Computed values

formula & functional & remark & low-frequency dielectric constant \\
\hline
a-In₀.₄₄Ge₀.₂₄Si₀.₁₉Sn₀.₁₃O₁.₇₈ & r2SCAN & a learned potential made the glass & 12.6 \\
a-Ga₁₀Ge₃₂Se₅₈ & r2SCAN & a learned potential made the glass & 14.6 \\
a-Al₀.₅Ta₀.₃₁Y₀.₁₉O₁.₈₁ & r2SCAN & a learned potential made the glass & 14.7 \\
a-Ge₈Se₉₂ & r2SCAN & a learned potential made the glass & 7.87 \\
a-Hf₀.₄₂Te₀.₅₈O₂ & r2SCAN & a learned potential made the glass & 16.9 \\
amorphous La58Ba42 oxide & r2SCAN & a learned potential made the glass & 20.5 \\
a-Zr₀.₅Si₀.₂₆La₀.₂₄O₁.₈₈ & r2SCAN & a learned potential made the glass & 17.2 \\
a-Ge₂₃S₇₇ & r2SCAN & a learned potential made the glass & 5.57 \\
amorphous Si35Ge34Te31 & r2SCAN & a learned potential made the glass & 17.9 \\
amorphous Hf54Zr32Si14 oxide & r2SCAN & a learned potential made the glass & 18.1 \\
a-Hf₀.₇₉Si₀.₂₁OxNy (N/(N+O) = 0.07) & r2SCAN & a learned potential made the glass & 16.0 \\
a-Ga₂₀Ge₃₇S₃₀Te₁₃ & r2SCAN & a learned potential made the glass & 18.1 \\